First-principles data

| Crystal | Space group | Method | Volume [Å³/atom] |
|---|---|---|---|
| Ca₈FrGa₉O₄₂Si₆Ta₂Te | C2 | r²SCANh | 12.6 |